Computed values

According to HSE06, the (100) facet of CdSnO2 (space group P21/m, no. 11) (slab thickness = 11.9 Å) has a VBM depth below vacuum of 4.67 eV.

At the r²SCAN level, the (110) surface of Zr2VN2 (space group C2/m) (16.4 Å film) shows a ⟨d_NN⟩ of 2.053 Å, a separation of the film's two opposite outermost atomic planes of 15.95 Å and a minimum nearest-neighbour distance of 1.883 Å.

At the MACE-MPA-0 (machine-learned potential) level, the (100) facet of Y5SbBi4 (space group I4/m, no. 87) (slab thickness = 9.8 Å) shows a surface energy per unit area of 0.71 J m⁻².

At the HSE06 level, BaCa2Br6 (space group P-31m) shows a calculated bandgap energy of 5.90 eV.

According to r2SCAN+D3(BJ)+SOC, MgRh3Zn2O8 (space group R-3m, no. 166) has a near-Fermi-level density of states (DOS, window half-width ≈ 0.4 eV) of 0.451 states/eV per atom.

According to r2SCAN+rVV10, Zn substituting for Pt in L12 Fe3Pt (space group Pm-3m) (1 in 8) has a near-Fermi-level density of states (DOS, window half-width ≈ 0.4 eV) of 0.828 states/eV per atom, a spin polarization P close to the Fermi level of -72.58 %, a net μ_spin per cell of 72.83 μ_B and a maximum local spin moment of 3.067 μ_B.

According to LDA, a Mn dopant on a Si site in Cu2CdSiS4 (space group Pmn21, no. 31) (site fraction 1/4) has a calculated largest eigenvalue gap in the neighborhood of the Fermi level of 0.469 eV and a calculated gap between the highest occupied and lowest unoccupied levels of 0.000 eV. Experimentally, undoped Cu2CdSiS4 (orthorhombic, Pmn21) has a band gap of 2.45 eV.

At the PBEsol level, a neutral Fe vacancy in FeAl5 (space group I4/mcm, no. 140) (Al-rich limit, 24-atom supercell) shows a defect formation enthalpy ΔH_f of 0.94 eV.

At the LDA level, HgZn3O4 (space group Pmn21) (remark: doubtful: the k-points may have missed a band edge, or a crossing of bands) shows a calculated gap between the highest occupied and lowest unoccupied levels of 0.033 eV.

According to HSE06, the (110) surface of CdSnSb2 (space group I-42d) (4.6 Å film) has a calculated bandgap energy of 1.19 eV.

At the r²SCAN level, a Si dopant on a Ga site in Ir3Ga2Al (space group P4/mmm, no. 123) (site fraction 1/8) shows a lattice parameter along the a axis of 2.938 Å, a c of 9.501 Å, a mean dopant-site bond length (CN = 8) of 2.565 Å and a relative change in mean atomic volume of -0.272 %.

According to vdW-DF-cx, a (100) film of BaAl2S4 (about 8 Å thick (on the ordered crystal's own axes)) has a VBM depth below vacuum of 6.35 eV.

At the HSE06 level, Mg2NiAl3 (space group P63/mmc, no. 194) shows a formation energy from the elements of -0.26 eV atom⁻¹.

According to r²SCAN, a P dopant on a N site (site 6 of 7) in Nb2Mo6CN7 (space group P3m1, no. 156) (P doping level: 14.3%) has a lattice parameter along the a axis of 2.914 Å, a c of 23.44 Å, a mean dopant-site bond length (CN = 6) of 2.468 Å and a relative change in mean atomic volume of 5.132 %.

At the r2SCAN+rVV10+SOC level, the (101) facet of tetragonal LaNbO4 (slab thickness = 9.7 Å) (remark: doubtful: it includes the strain energy of another functional's geometry) shows a surface energy per unit area of 1.22 J m⁻².

According to r²SCAN, a Co dopant on a Ni site in MgNiSn2 (space group Cmmm, no. 65) (site fraction 1/9) has a lattice parameter along the a axis of 4.572 Å, a lattice constant b of 11.94 Å, a c of 3.094 Å, a mean dopant-site bond length (CN = 10) of 2.729 Å and a relative change in mean atomic volume of -0.279 %.

At the LDA level, the (10-10) facet of K2Pb2Ge2O7 (space group P-3, no. 147) (slab thickness = 10.0 Å) shows an E_vac − E_CBM of 2.56 eV.

At the PBEsol level, a Zn dopant on an In site in Zr2PdCu3In2 (space group P-4m2, no. 115) (site fraction 1/8) shows an energy of substitution of 0.20 eV.

At the PBEsol level, MgCd2Se3 (space group Cc, no. 9) shows a calculated bandgap energy of 1.14 eV.

At the HSE06 level, an ultrathin sheet of CoTe (space group P4/nmm, no. 129) (2L) shows a calculated bandgap energy of 0.00 eV.

At the SG4 level, Sr3Pd8Au (space group C2/m) shows a near-Fermi-level density of states (DOS, window half-width ≈ 0.4 eV) of 0.674 states/eV per atom.

At the optPBE-vdW level, the (110) facet of MnGe4Se5 (space group I4, no. 79) (slab thickness = 12.3 Å) (remark: doubtful: it includes the strain energy of another functional's geometry) shows a surface energy per unit area of 0.36 J m⁻².

According to HSEsol, the (110) facet of Ta2MoMn (space group P4/mmm, no. 123) (slab thickness = 6.6 Å) has a work function Φ of 4.80 eV.

According to r²SCAN, ScAlN2 (space group P-4m2) has a Debye temperature from elastic constants of 635.0 K.